First-principles data

| Formula | Theory | Remark | Result |
|---|---|---|---|
| oxygen vacancy in amorphous In–Ga–Zn–O (In:Ga:Zn = 4:2:3) | HISS | a learned potential made the glass; not checked against measurements | σEm,LR over samples, from the deepest site, q = +2 0.28 eV |
| interstitial H in a non-crystalline In-Ga-Zn mixed oxide (In:Ga:Zn = 2:1:2 by moles of metal) | HSE06 (relaxed in HSE06) | a learned potential made the glass; the activation energy is too high, to judge by measurements | σEm,LR over samples, from the deepest site, q = +1 0.14 eV |
| hydrogen interstitial (H_i) in amorphous In-Zn oxide with In:Zn = 1:5 | HSE06 hybrid DFT | a learned potential made the glass; the activation energy is too high, to judge by measurements | σEm,LR over samples, from the deepest site, q = +1 0.12 eV |
| V_O in amorphous Ga-Zn-O (Ga:Zn = 5:1 at. ratio) | HSE06 hybrid DFT | a learned potential made the glass; not checked against measurements | σEm,LR over samples, from the deepest site, q = +2 0.25 eV |
| interstitial H in a non-crystalline In-Ga-Zn mixed oxide (In:Ga:Zn = 5:1:3 by moles of metal) | HSE06 hybrid DFT | a learned potential made the glass; the activation energy is too high, to judge by measurements | σEm,LR over samples, from the deepest site, q = +1 0.14 eV |
| interstitial H in a non-crystalline In-Ga-Zn mixed oxide (In:Ga:Zn = 2:2:1 by moles of metal) | HISS | a learned potential made the glass; the activation energy is too high, to judge by measurements | σEm,LR over samples, from the deepest site, q = +1 0.16 eV |
| interstitial H in amorphous InGaZnO4 | HSE06 hybrid DFT | a learned potential made the glass; the activation energy is too high, to judge by measurements | σEm,LR over samples, from the deepest site, q = +1 0.16 eV |
| interstitial H in amorphous In2O3 | HSE06 hybrid DFT | a learned potential made the glass; the activation energy is too high, to judge by measurements | σEm,LR over samples, from the deepest site, q = +1 0.08 eV |